HfMoO4 (Cmmm), (100) slab, 6.7 Å thick by PBEsol+SOC → density of electronic states g(E) within roughly 0.2 eV on either side of the Fermi level 0.509 states/eV per atom, maximum local spin moment 0.001 Bohr magnetons
Hf2CrN3 (Immm), (001) slab, 9.2 Å thick by WC → density of electronic states g(E) within roughly 0.2 eV on either side of the Fermi level 0.439 states/eV per atom, DOS spin polarization near E_F -14.01 %, maximum local spin moment 2.366 Bohr magnetons
Mn2Fe3Co2, (110) film, about 11 Å thick (on the ordered crystal's own axes), with Pt for the outermost Co by PBEsol (remark: doubtful: the cells may be in different spin or electronic states, so their differences needn't come from the stated change) → density of electronic states g(E) within roughly 0.2 eV on either side of the Fermi level 1.218 states/eV per atom, DOS spin polarization near E_F -11.71 %
KRh2P2 (I4/mmm), (101) slab, 3.7 Å thick by HSE06 → density of electronic states g(E) within roughly 0.2 eV on either side of the Fermi level 0.590 states/eV per atom
MgYAuCu (F-43m) by HSE06 → density of electronic states g(E) within roughly 0.2 eV on either side of the Fermi level 0.550 states/eV per atom, average electron speed at the Fermi level 6.521 10⁵ m/s
VFe2Pt2, thin film exposing the (001) face, ~8 Å thick ({110} of the parent tetragonal lattice), outermost Pt replaced by Ir by LDA (remark: doubtful) → density of electronic states g(E) within roughly 0.2 eV on either side of the Fermi level 1.334 states/eV per atom, DOS spin polarization near E_F -25.66 %, maximum local spin moment 2.439 Bohr magnetons
SiTe (P-3m1), sheet, 4 layers by HSE06 → density of electronic states g(E) within roughly 0.2 eV on either side of the Fermi level 0.082 states/eV per atom
ZrRh2 (Pnma), (100) slab, 5.5 Å thick by PBEsol → density of electronic states g(E) within roughly 0.2 eV on either side of the Fermi level 0.839 states/eV per atom
SrGaBi (Pnma), (110) slab, 8.4 Å thick by r2SCAN+SOC → density of electronic states g(E) within roughly 0.2 eV on either side of the Fermi level 0.251 states/eV per atom
Nb4V2Mo3 (P-3m1), (11-20) surface, 4.5 Å film by HSE06 → density of electronic states g(E) within roughly 0.2 eV on either side of the Fermi level 1.058 states/eV per atom
IrPtGe2 (P21/m), (001) slab, 18.6 Å thick by r2SCAN → density of electronic states g(E) within roughly 0.2 eV on either side of the Fermi level 0.282 states/eV per atom
RuRhCo (I4mm) by WC → density of electronic states g(E) within roughly 0.2 eV on either side of the Fermi level 1.275 states/eV per atom, average electron speed at the Fermi level 3.749 10⁵ m/s, DOS spin polarization near E_F -2.45 %, maximum local spin moment 0.786 Bohr magnetons
Sc3HfCu2 (P4mm) by PBEsol → density of electronic states g(E) within roughly 0.2 eV on either side of the Fermi level 1.314 states/eV per atom, DOS spin polarization near E_F 13.52 %, Hill shear modulus 38.89 GPa, Young's modulus (Voigt–Reuss–Hill average) 101.2 GPa, elastic modulus C11 136.0 GPa, elastic modulus C12 53.50 GPa
AuAl (P63/mcm), (0001) slab, 4.8 Å thick by HSEsol (remark: doubtful) → density of electronic states g(E) within roughly 0.2 eV on either side of the Fermi level 0.287 states/eV per atom
CoPt2Ni3 (Cm), (010) surface, 6.6 Å film by r2SCAN → density of electronic states g(E) within roughly 0.2 eV on either side of the Fermi level 0.774 states/eV per atom, maximum local spin moment 2.218 Bohr magnetons
Pt2Pd4In (C2/m), (100) slab, 8.6 Å thick by HSE06 → density of electronic states g(E) within roughly 0.2 eV on either side of the Fermi level 0.658 states/eV per atom
HfMoSi (P-62m) by TASK → density of electronic states g(E) within roughly 0.2 eV on either side of the Fermi level 0.919 states/eV per atom
SrPtZn (P63/mmc), (11-20) slab, 4.3 Å thick by AM05 (remark: doubtful) → density of electronic states g(E) within roughly 0.2 eV on either side of the Fermi level 0.349 states/eV per atom
Y4ScSe4 (I4/m), (110) surface, 18.5 Å film by r2SCAN → density of electronic states g(E) within roughly 0.2 eV on either side of the Fermi level 0.760 states/eV per atom
ScPdNiGa (F-43m), (110) slab, 8.7 Å thick by r2SCAN → density of electronic states g(E) within roughly 0.2 eV on either side of the Fermi level 0.562 states/eV per atom
YNi2In (R-3m), (11-20) slab, 6.6 Å thick by HLE17 → density of electronic states g(E) within roughly 0.2 eV on either side of the Fermi level 0.691 states/eV per atom
LaIr2GeSi (I4mm) by PBEsol → density of electronic states g(E) within roughly 0.2 eV on either side of the Fermi level 0.386 states/eV per atom, Hill shear modulus 98.81 GPa, Young's modulus (Voigt–Reuss–Hill average) 244.6 GPa, elastic modulus C11 292.2 GPa, elastic modulus C12 125.1 GPa, elastic modulus C13 92.75 GPa
Zr2Ti2C3 (C2/m), (001) slab, 15.8 Å thick by HSE06 → density of electronic states g(E) within roughly 0.2 eV on either side of the Fermi level 0.462 states/eV per atom
Sc6GeSe2S3 (C2/m), (010) surface, 11.2 Å film by PBEsol → density of electronic states g(E) within roughly 0.2 eV on either side of the Fermi level 0.529 states/eV per atom